We ran r2SCAN+rVV10 on NaMgF₃(101) grown on cubic LaAlO₃(100) and found that its work of separation is 1.94 J/m^2, its d_min (film–substrate) is 1.84 Å and its interface dipole is -1.72 eV.
We ran r2SCAN+rVV10 on P4/nmm LaSF(001) on R-3m Cs2O(10-14) and found that its work of separation is 0.364 J/m^2, its d_min (film–substrate) is 3.49 Å and its interface dipole is 2.36 eV.
When CdO(100) grown on Gd₃NbO₇(010) is calculated with r2SCAN+rVV10, the work of separation is 0.798 J/m^2, the d_min (film–substrate) is 2.03 Å and the interface dipole is -1.25 eV.
We ran r2SCAN+rVV10 on Rh(100) grown on TaTe₂(201̄) and found that its work of separation is 2.03 J/m^2, its d_min (film–substrate) is 2.53 Å and its Φ(Rh) − Φ(TaTe₂) is 0.247 eV.